Crystal; Symmetry; System; lab value; Method; Calculated smallest direct gap [eV]
SnGeSSe; R3m, no. 160; biaxial ε∥ = +3%, (0001) plane; -; hybrid DFT (HSE06); 0.579
WAlLuO6; P312, no. 149; cell parameters taken from LaAlWO6; -; LAK; 3.743
TiSrF6; R-3, no. 148; -; -; DFT (PBEsol); 4.984
Ga2In3P5; I-4m2, no. 119; -; -; r2SCANh; 1.761
ZrHf3Se8; P-3m1, no. 164; at a pressure of 1 GPa; -; hybrid DFT (HSE06); 1.760
B3PAsSb; Imm2, no. 44; -; -; OFR2; 0.586
Zn2TeSe; Cm; +0.8% biaxial strain in the (001) plane; unstrained ZnSe0.5Te0.5 (alloy, F-43m): band gap = 2.3 eV; hybrid DFT (HSE06); 2.060
GaAl3In4O12; P-1, no. 2; -; -; B3LYP; 4.128